According to rVV10, C12H4I4Se2S4 (#2) has a lowest Γ-point phonon frequency excluding acoustic modes (imaginary reported as negative) of 39.38 1/cm.
According to r2SCAN, tetragonal lutetium digermanate has a lowest Γ-point phonon frequency excluding acoustic modes (imaginary reported as negative) of 59.21 1/cm, a mean high-frequency relative permittivity of 3.558, a mean long-wavelength refractive index of 1.886 and an optical birefringence (extraordinary minus ordinary) of -0.010.
According to WC, the copper gallium chloride CuGaCl4 (#82) has a lowest Γ-point phonon frequency excluding acoustic modes (imaginary reported as negative) of 57.07 1/cm.
At the rVV10 level, C12H14Ru (P212121) (at 3 GPa) shows a lowest Γ-point phonon frequency excluding acoustic modes (imaginary reported as negative) of 47.48 1/cm.
According to PET-MAD-S 1.6 (machine-learned potential), the rubidium sodium silver telluride RbNaAg2Te2 (#164) has a lowest Γ-point phonon frequency excluding acoustic modes (imaginary reported as negative) of 34.97 1/cm.
At the EAM (force field) level, Zr2Co2Ni intermetallic (#71) shows a lowest Γ-point phonon frequency excluding acoustic modes (imaginary reported as negative) of 70.28 1/cm.
At the r2SCAN level, CSi7 (#121) shows a lowest Γ-point phonon frequency excluding acoustic modes (imaginary reported as negative) of 184.1 1/cm.
At the HSE06 level, the barium aluminum germanide Ba3Al2Ge2 (#71) shows a lowest Γ-point phonon frequency excluding acoustic modes (imaginary reported as negative) of 52.47 1/cm.
According to SevenNet-l3i5 (machine-learned potential), the calcium oxide CaO4 (#15) (remark: doubtful: it relaxed to a cell whose proportions differ from the given one's by over 8%) has a lowest Γ-point phonon frequency excluding acoustic modes (imaginary reported as negative) of 105.3 1/cm.
According to rVV10, C16H24Br4CuN2 (#5) has a lowest Γ-point phonon frequency excluding acoustic modes (imaginary reported as negative) of 30.23 1/cm.
At the SevenNet-0 (machine-learned potential) level, YAgSe2 (P-421m) shows a lowest Γ-point phonon frequency excluding acoustic modes (imaginary reported as negative) of 30.18 1/cm.
According to MACE-MPA-0 (machine-learned potential), the cesium rubidium lithium telluride CsRbLi2Te2 (#99) has a lowest Γ-point phonon frequency excluding acoustic modes (imaginary reported as negative) of 50.66 1/cm.
According to r2SCAN, the scandium manganese germanide ScMnGe (#129) (remark: doubtful) has a lowest Γ-point phonon frequency excluding acoustic modes (imaginary reported as negative) of 121.6 1/cm.
According to PBEsol, Cu3AuSn6 intermetallic (#166) has a lowest Γ-point phonon frequency excluding acoustic modes (imaginary reported as negative) of 39.58 1/cm.
According to PET-OMAD-S (machine-learned potential), the lead cadmium tin sulfide Pb2CdSn3S6 (#12) has a lowest Γ-point phonon frequency excluding acoustic modes (imaginary reported as negative) of 28.19 1/cm.
At the PBEsol level, Cs2HI (#127) ((001) in-plane biaxial strain of -0.5%) shows a lowest Γ-point phonon frequency excluding acoustic modes (imaginary reported as negative) of -27.15 1/cm.
At the PET-MAD-S 1.6 (machine-learned potential) level, Ge5S2SeTe2 (#107) shows a lowest Γ-point phonon frequency excluding acoustic modes (imaginary reported as negative) of -143.0 1/cm.
At the r2SCAN level, Na9PTe3 (#221) shows a lowest Γ-point phonon frequency excluding acoustic modes (imaginary reported as negative) of 47.29 1/cm.
At the MACE-MPA-0 (machine-learned potential) level, HfTi5Ga2O2 (Amm2) shows a lowest Γ-point phonon frequency excluding acoustic modes (imaginary reported as negative) of 93.65 1/cm.
At the EAM (force field) level, TiTaCo5Pt (Pmm2) shows a lowest Γ-point phonon frequency excluding acoustic modes (imaginary reported as negative) of 96.59 1/cm.
According to PBEsol, Ca6TaSO7 (#216) has a lowest Γ-point phonon frequency excluding acoustic modes (imaginary reported as negative) of 81.57 1/cm.
According to PBEsol, the gold nickel phosphide Au5NiP (#123) has a lowest Γ-point phonon frequency excluding acoustic modes (imaginary reported as negative) of 51.01 1/cm.
According to MACE-MPA-0 (machine-learned potential), Mg3HfTi2Ni6 intermetallic (#65) has a lowest Γ-point phonon frequency excluding acoustic modes (imaginary reported as negative) of 77.40 1/cm.
According to MACE-MPA-0 (machine-learned potential), Tl2CdGeO4 (I-4) has a lowest Γ-point phonon frequency excluding acoustic modes (imaginary reported as negative) of -79.65 1/cm.